Simulation summary

Crystal	Case	Theory	Remark	Result
amorphous SiO$_2$ with 4.1 OH/nm²	band of the rock of CH3 bonded to Si (the highest in wavenumber of 3 such; 2 modes per cell) at the reacting site after the step O-H* + SiMe3Cl → O-SiMe2Cl* + CH4, computational cell 1.5 nm² in area	PBEsol	not checked against measurements; one small patch, and a learned potential made the glass; the product may have lower forms; rough, from few k-points	I$_{IR}$ per cell (in-plane, x + y) 200 km/mol
β-Si$_3$N$_4$(0001) functionalized with NH$_2$ at 6.0/nm² and NH at 6.0/nm²	band of the Si-Cl stretch of Cl bonded to Si (mixed with the torsion of NH2 bonded to Si; skeletal bend at Si bonded to two C, Cl and N; one mode per cell) at the reacting site after the step N-H* + SiMe3Cl → N-SiMe2Cl* + CH4, computational cell 1.5 nm² in area	r²SCAN+rVV10	not checked against measurements; the product may have lower forms; less sure, as it couples to atoms that were held	surface-normal component of the infrared intensity per cell 4.2 km/mol
Si(100)-(2×1), with one H on each dimer atom	band of the twist of CH2 bonded to C and Si (mixed with the rock of CH3 bonded to C; the lower in wavenumber of 2 such; one mode per cell) at the reacting site after the step Si-H* + Si(nPr)Cl3 → Si-Si(nPr)Cl2* + HCl, 1.2 nm² cell	r²SCAN+rVV10	not checked against measurements; this method's intensities are noisy on Si and Ge, and weak ones by twofold or more; the product may have lower forms	surface-normal component of the infrared intensity per cell 5.0 km/mol